Formula & System & Method & Remark & log₁₀ of the net reaction rate per surface site (s⁻¹) at 150 °C, side reactions ignored & log₁₀ of the net reaction rate per surface site (s⁻¹) at 250 °C, side reactions ignored & log₁₀ of the net reaction rate per surface site (s⁻¹) at 350 °C, side reactions ignored & log₁₀ of the net reaction rate per surface site (s⁻¹) at 450 °C, side reactions ignored \\
\hline
SiOCH, modeled as methylated amorphous SiO$_{2}$ with 2.8 Si-CH$_{3}$ and 1.4 OH per nm² & reaction O-H* + hexyne → O-(hexyne·H)* (hexyne = 3-hexyne), 1.45 nm² periodic slab, gas held at 10 Pa & transition-state theory on ωB97M-V//r²SCAN+rVV10 & r2SCAN+rVV10 missed its lab check on sticking probabilities; one patch of a glass that a learned potential made; the slab may have a lower form & -17.1 & -14.1 & -11.9 & -10.4 \\